First-principles data

* AlInIr2Mg2Ti2 [P-4m2], (001) biaxial strain, ε = -0.5%: WC calculated Eg^dir 0.955 eV
* Ba2CoCuN [P4/mmm]: PBEsol density of states within about 0.2 eV of the Fermi energy 0.456 states/eV per atom, shear modulus (VRH average) 31.49 GPa, Hill-averaged Young's modulus 81.18 GPa, stiffness matrix element C11 111.0 GPa, stiffness matrix element C12 25.66 GPa, stiffness matrix element C13 20.24 GPa
* Al2Ni3PdTa2 [P3m1], keeping the Zr2PdNi3Al2 lattice: r2SCAN ⟨dNN⟩ 2.524 Å, mean bond length between the Ta site and its 14 nearest neighbours 2.918 Å
* Hg4Se3Te [R3m], keeping the Cd4Se3Te lattice: HSE06 calculated bandgap 0.00 eV
* C2TaZr3 [C2/m]: PBEsol volume per atom 15.9 Å³ per atom
* IrCo4 [I4/m]: LDA (remark: doubtful: it includes the strain energy of another functional's geometry) E_form 0.05 eV atom⁻¹
* O6ScTi2V [R3], ordered R3 structure with 100% unlike-atom pairs: r2SCAN volume per atom 10.8 Å³ per atom
* CoAu2CuSn4 [P3m1]: r2SCAN+rVV10 E_form -0.06 eV atom⁻¹
* Al4CO4 (aluminum tetraoxycarbide) [Cmc21], [010], [100] shear strain component = +6.75%: WC (remark: doubtful) hole conductivity effective mass (directional harmonic mean) 4.259 m0
* BiNS2U2 [P-4m2]: r2SCAN volume per atom 21.0 Å³ per atom
* C5H4N2O2 [P21/m]: r2SCAN+D3(BJ)-ATM (remark: doubtful) electron effective mass 3.03 m0
* Ag4Ba2PSn3 [P-4m2]: PBEsol volume per atom 24.7 Å³ per atom
* CoFeIn [I4mm]: r2SCAN ν (Hill average) 0.298, longitudinal sound speed in the polycrystalline material 4.816 km/s, transverse sound velocity vt of the polycrystalline aggregate 2.584 km/s, elastic Debye temperature θD 352.1 K
* HgTi2Zr2 [Cmmm]: PBEsol E_form -0.08 eV atom⁻¹
* Ga5N2P2As [C2221]: PBEsol (remark: doubtful: it relaxed to a cell whose proportions differ from the given one's by over 8%) E_form -0.27 eV atom⁻¹
* BaSrAgBi [F-43m], -1% biaxial strain in the (111) plane: HSE06 volume per atom 34.9 Å³ per atom
* As5Ga2In3 [C2]: SevenNet-l3i5 (machine-learned potential) lowest zone-center optical phonon frequency (negative if imaginary) 65.02 cm⁻¹
* HgS5Zn4 [I-4]: PET-OMat-S+D3(BJ) (machine-learned potential) stiffness matrix element C44 41.59 GPa, ν (Hill average) 0.321, longitudinal sound speed in the polycrystalline material 4.690 km/s, transverse sound velocity vt of the polycrystalline aggregate 2.407 km/s, elastic Debye temperature θD 293.0 K
* NTi2Zn MAX phase, (0001) biaxial strain, ε = -1%: r2SCAN cell length a 2.978 Å, lattice parameter c 13.42 Å, density ρ 5.641 g/cm3, ⟨dNN⟩ 2.249 Å, d_min(N–first shell) 2.065 Å, longest N–neighbour distance in the first coordination sphere 2.065 Å
* TiRhAgSn [F-43m]: PBEsol (remark: doubtful: the cell is unstable against strain in DFT) stiffness matrix element C11 144.3 GPa, stiffness matrix element C12 169.6 GPa, stiffness matrix element C44 45.82 GPa
* MoO2PSr [P4/mmm], under 4 GPa pressure: optB86b-vdW+U density of states within about 0.2 eV of the Fermi energy 0.308 states/eV per atom
* Cd2MgY2Zn2 [P1]: HSE03 density of states within about 0.4 eV of the Fermi energy 0.507 states/eV per atom
* AgLi3Lu4S8 [P-3m1]: PET-OMat-S (machine-learned potential) stiffness matrix element C44 8.85 GPa, ν (Hill average) 0.322, longitudinal sound speed in the polycrystalline material 3.807 km/s, transverse sound velocity vt of the polycrystalline aggregate 1.953 km/s, elastic Debye temperature θD 239.3 K
* AlInO3 [R3c]: PBEsol hole conductivity effective mass (directional harmonic mean) 2.681 m0, shear modulus (VRH average) 101.8 GPa, Hill-averaged Young's modulus 257.3 GPa, stiffness matrix element C11 376.3 GPa, stiffness matrix element C12 155.3 GPa, stiffness matrix element C13 92.54 GPa